DFT results

[r²SCAN] Mn3Co4Ga (Im-3m, #229): shear modulus = 114 GPa, Young's modulus = 287 GPa
[r²SCAN] Ta2Mn (I4/mmm, #139): shear modulus = 111 GPa, Young's modulus = 287 GPa
[r2SCAN+rVV10] Bi(N3)3 (bismuth(III) azide) (P-1, #2): shear modulus = 15 GPa, Young's modulus = 37 GPa
[r2SCAN+rVV10] SrPdGe3 (I4mm, #107): shear modulus = 33 GPa, Young's modulus = 87 GPa
[GGA-PBEsol] Fe5Pd7 (P4/mmm, #123): shear modulus = 85 GPa, Young's modulus = 224 GPa
[r²SCAN] HgCd2O3 (Immm, #71): shear modulus = 34 GPa, Young's modulus = 94 GPa
[r²SCAN] Ga2Si2O7 (C2/c): shear modulus = 72 GPa, Young's modulus = 182 GPa
[r²SCAN] La5Pt4 (C2/m, #12): shear modulus = 22 GPa, Young's modulus = 56 GPa